beta-Si3N4 (0001) surface, 6.0 NH2/nm² + 6.0 NH/nm², reaction N-H* + MnCp2 → N-Mn(C5H5)* + CpH (first ligand exchange), 1.50 nm² cell; transition-state theory on r2SCAN+rVV10 (remark: this method missed its lab check on barriers); log10 of the rate constant in s⁻¹ from the adsorbed state at 100 °C: -2.8; log10 of the rate constant in s⁻¹ from the adsorbed state at 200 °C: 0.5; log10 of the rate constant in s⁻¹ from the adsorbed state at 300 °C: 2.7; log10 of the rate constant in s⁻¹ from the adsorbed state at 400 °C: 4.2
bare Cu(111) surface, reaction AlHMe2 → AlMe2* + H* (dissociative adsorption), 0.88 nm² cell; r2SCAN+rVV10; ZPE shift of the initial-state adsorption energy (before reaction): 0.02 eV; zero-point correction to ΔE_rxn, from the separated reactants to the product: 0.01 eV
hydroxylated α-Al2O3(0001), with 15.3 bridging OH per nm², band of the O-H stretch of hydrogen-bonded OH bonded to two Al (2 modes per cell) at the reacting site before the step O-H* + Ru(EtCp)2 → O-Ru(EtCp)* + EtCpH, 1.4 nm² cell; DFT (PBEsol) (remark: such values missed their lab check in r2SCAN+rVV10); intensity-weighted mean harmonic frequency: 3402 1/cm
zinc-blende indium(III) phosphide [F-43m, No. 216], silver-for-indium substitution, net spin 1 μB at charge -1 and 0 μB at charge -2; DD-r2SCAN; charge-state transition level (-/2-) referenced to the VBM: 0.70 eV; charge-state transition level (-/2-) under the CBM: 0.77 eV
a 4-atom Sb cluster on Si(100)-(2×1), with one H on each dimer atom, lowest form found, unreacted with the surface; HSE06+D3(BJ)//r2SCAN+rVV10 (remark: the same calculation in r2SCAN+rVV10 missed its lab check; a much lower form may have been missed; rests on an intact structure that is metastable against reacting with the surface; the flat form isn't level); energy gain per atom on clustering of isolated adatoms (positive if clustering is favorable): 2.03 eV; E_2 + E_2 − EN (adsorbed clusters, N the total number of atoms): 3.31 eV
bare TiN(100), C atom (bonded to 3 H and B) of intact adsorbed BMe3, coverage 0.86 per nm²; r2SCAN+rVV10; shortest C–H bond length: 1.10 Å; d_max(C–H): 1.11 Å; carbon–boron bond length: 1.64 Å; vertical distance above the highest heavy atom of the adsorbate-free surface: 2.5 Å
dissociation of adsorbed Al(CH3)2Cl into adsorbed Al(CH3)2 and Cl on CH3-precovered Al/Ni-terminated NiAl(110) (7.5 CH3/nm²), 0.94 nm² cell; harmonic transition-state theory on rev-vdW-DF2 (remark: this method missed its lab check on clean surfaces' barriers; an adsorbed state may be short-lived; the layer has a lower arrangement that the search missed; the barrier may be far too high, as the path may not begin at the reactant's lowest pose; the layer rearranges into a higher form than its reference, and a lower one may exist); log10 of the forward rate constant in s⁻¹ at 200 °C: 1.3; log10 of the forward rate constant in s⁻¹ at 300 °C: 2.8; log10 of the forward rate constant in s⁻¹ at 400 °C: 3.8
antipolar orthorhombic (Pbca) HfO2 with Ca on 3.12% of the cation sites and Nb on 6.25% of the cation sites, stress-free, one quasi-random Hf29Nb2CaO64 cell; r2SCAN+rVV10; effective coordination number of niobium: 6.6; average bond distance of Nb to its bonded neighbors: 2.049 Å; effective coordination number of hafnium: 6.8; average bond distance of Hf to its bonded neighbors: 2.132 Å; effective coordination number of calcium: 6.8; average bond distance of Ca to its bonded neighbors: 2.294 Å
reactant complex of the gas-phase protolysis Hf(N(CH3)2)3Cp + N2H4 → Hf(N(CH3)2)3(NH2NH) + CpH, singlet; ωB97X-D3(BJ); length of the Hf–C bond that is cleaved in the reaction: 2.51 Å; Mayer bond order for the hafnium–carbon bond that undergoes cleavage in the reaction: 1.70; length of the H–N bond that is cleaved in the reaction: 1.01 Å; Mayer bond order for the hydrogen–nitrogen bond that undergoes cleavage in the reaction: 0.95; d(Hf–N) for the bond formed by the reaction: 2.52 Å; hafnium-nitrogen bond order from Mayer analysis for the bond that the reaction forms: 0.36
polar orthorhombic (Pca21) Hf0.5Zr0.5O2 with Sr on 6.25% of the cation sites and compensating vacancies on 3.12% of the O sites, clamped to the polar phase's (111) plane at 0% biaxial strain, in its own lowest orientation, one quasi-random Hf15Zr15Sr2O62 cell; DFT (r2SCAN) (remark: not checked against measurements); shortest lattice parameter of the pseudocubic cell: 5.060 Å; middle pseudocubic lattice parameter: 5.130 Å; longest pseudocubic lattice parameter: 5.287 Å
zinc-blende aluminium phosphide, magnesium at an interstitial site, charge +2, no free-carrier scattering, 1e20 defects/cm³, 300 K, relaxation-time approximation; HSE06 (partly with r2SCAN force constants) + T-matrix and Boltzmann transport (remark: the same calculation in r2SCAN missed its lab check on dopants that give free carriers; the defect's scattering is probably a little low); upper cutoff frequency for 50% of the cumulative phonon thermal conductivity: 2.3 THz; mean free path below which phonons carry 50% of the heat: 430 nm
pristine Ru(0001), surface Ru atom (bonded to 9 Ru, and to 2 C and Ni of the adsorbate; 0.1 Å above the adsorbate-free surface's top heavy atom) beside intact adsorbed NiCp2, coverage 0.99 per nm²; RPBE ΔSCF on r2SCAN+rVV10 geometries (remark: its lab check passed, but had no case like this; partly dissociated, with a bond stretched by over 18%); Ru 3d5/2 binding energy (referenced to the Fermi level, calibrated to one measured line): 279.80 eV; Ru 3d5/2 binding energy shift relative to the substrate peak: -0.20 eV
α-quartz germania [P3121, No. 152], magnesium at an interstitial site, in the lowest form on its migration path; DFT (PBEsol) (remark: a rival form or path lies close; not checked against measurements); lowest eigenvalue of the elastic dipole tensor in charge state +2, with the Fermi level at the VBM (positive for lattice expansion): -1.4 eV; middle of the three eigenvalues of the elastic dipole P, charge state q = +2, Fermi level pinned at the VBM, P > 0 for expansion: 2.6 eV; highest principal component of the elastic dipole tensor, P_max (charge state +2, Fermi level at the valence band maximum, positive for expansion of the host): 3.3 eV
In-Ga-O in the amorphous phase (In:Ga at. ratio 1:2), Ga atom (bonded to 4 O; 3.18 Å from the defect) at an O vacancy (charge 0; the missing O was bonded to 1 In and 2 Ga; nearest metals In at 1.6 Å, Ga at 1.7 Å, Ga at 2.4 Å, Ga at 3.2 Å and Ga at 3.7 Å); LAK on r2SCAN geometries (remark: such values missed their lab check; a learned potential made the glass); NQCC C_Q for Ga-71: -10.8 MHz
ferroelectric LN [R3c, No. 161], calcium-for-lithium substitution; DFT (r2SCAN); minimum Ca–O interatomic distance in charge state +1: 2.19 Å; Δr(Ca) from the lattice site, q = +1: 0.28 Å
In-Zn-O in the amorphous phase (In:Zn at. ratio 1:5), Zn atom (bonded to 4 O; 3.65 Å from the defect) at an O vacancy holding two H (charge +2; as one H on metal and a hydroxyl; the missing O was bonded to 4 Zn; nearest metals Zn at 1.7 Å, Zn at 2.0 Å, Zn at 2.2 Å, Zn at 2.6 Å and In at 3.1 Å); DFT (r2SCAN) (remark: such values missed their lab check; a learned potential made the glass; includes a lasting rearrangement of the glass); zinc-67 quadrupolar coupling C_Q: 14.1 MHz; ηQ: 0.46
wurtzite gallium(III) nitride, nitrogen–scandium complex (N_i–Sc_Ga), charge +1, Cs symmetry; DFT (r2SCAN); length of the defect's N-N bond: 1.258 Å; total spin moment m_spin: 2 μB
HCOOH/m-HfO2(001) (clean surface), coverage 0.95 per nm², reacted: split into CHO2 (on Hf) and H (on O), 1 O-H bond opened; HSE06-D3//r2SCAN+rVV10 (remark: the surface is metastable, as it has a lower form; other products may be lower); reactive adsorption energy from the gas (negative if exothermic): -3.39 eV
near-interfacial Fe_i defect in the SiO2-on-Si(001) structure (model #2), 1.5 Å into the Si from interface 1, bonded to 4 O at charge +2, bonded to 6 Si at charge -2, Fermi level at the VBM of Si, against bcc Fe; hybrid DFT (HSE06) (remark: one site in one model; includes a wider rearrangement of the stack; the defect moves or rebonds away from this site; a hybrid's energy for a metal is a doubtful reference; not checked against measurements); defect formation energy in charge state 0: 2.13 eV
wurtzite AlN [P63mc], Be on Al's site next to Ti on Al's site, charge -1, spin 1/2, about Cs symmetry, nucleus: N with 3 Al at 1.87 Å and 1 Ti at 2.14 Å, 2.14 Å from the atom with the most spin; r2SCAN on HSE06 geometries (remark: in a test radical the isotropic part was over 25% off the all-electron value); a_iso(¹⁴N): -1.35 MHz; ¹⁴N anisotropic hyperfine constant b (A∥ = a + 2b): 1.07 MHz
a-SiO2 with an areal Si-CH3 density of 4.1 per nm², one impact of a neutral 25 eV H atom, incident along the normal, on a line that passes 0.98 Å from H 1.2 Å above the top and 1.54 Å from H 1.4 Å above the top, slab at 0 K; r2SCAN molecular dynamics (remark: not checked against measurements; the slab is thin for this impact; one trajectory, not a mean; a learned potential made the glass); exit angle of the transmitted H (from the normal): 43 degrees; scattering angle of the transmitted H (from its incident direction): 43 degrees
Al(C2H5)(dmap) adsorbed on Al-terminated Ni2Al3(10-11), dmap: 1-dimethylamino-2-propoxide; rev-vdW-DF2; intramolecular Al–N bond length of the adsorbed species: 2.10 Å; max. C-N bond length (adsorbate): 1.49 Å
the reaction CH3CH2CH2CH2* → CH3CH2CH2CH* + H* on Al/Cu-terminated η2-CuAl(001) (axes b < c < a); rev-vdW-DF2 (remark: the barrier may be too low, as DFT didn't follow the whole path); TS C···H distance (bond cleavage): 1.92 Å; magnitude of the TS imaginary frequency with the slab atoms held fixed: 563 1/cm; total net Bader charge of the adsorbed species in the TS geometry: -1.15 e; ΔE_ZPE‡ for the forward reaction: -0.15 eV
SF6/Si0.5Ge0.5(100)-p(2×2), bare surface, buckled dimers, coverage 0.82 per nm², intact; r2SCAN+rVV10 (remark: one random arrangement of the alloy; at best metastable, as a reacted form is lower in r2SCAN+rVV10); deformation energy of the surface: 0.00 eV; deformation energy of the adsorbate: 0.00 eV; interaction energy of adsorbate and substrate frozen in their adsorbed geometries: -0.27 eV; E_ads,nl (nonlocal dispersion part of the adsorption energy): -0.20 eV